{"formula": "CoNi4", "sg": "I4/m", "case": "(001) surface, 3.5 Å film", "xc": "r2SCAN", "magnetic moment [μB/atom]": 1.01}
{"formula": "Hf2Ni2Sn", "sg": "P42/mnm", "case": "(100) surface, 7.0 Å film", "xc": "r2SCAN", "work function [eV]": 3.89}